Calculated properties

L12 Mn3Ir (Pm-3m), (111) surface; DFT-r2SCAN (remark: on (111), with the saddle 0.02 eV below the gas); barrier to splitting gaseous H2O in r2SCAN: 0.00 eV
TlAg3F6 (P21/c); r²SCAN+rVV10; mean electron mass: 0.46 electron masses